Simulation summary

monoclinic CuPd(HCO₃)(NO₃)₃ (P2₁, no. 4) / r2SCAN+U+rVV10 / ΔEf -0.62 eV atom⁻¹
monoclinic OsIrSiP₃ (101) surface (Pm, no. 6) / DFT (r2SCAN) / surface energy per unit area 1.89 J/m2